Within MACE-MPA-0 (machine-learned potential), Ce2AgAuSi2 (P3m1) is found to have a formation energy of -0.59 eV per atom.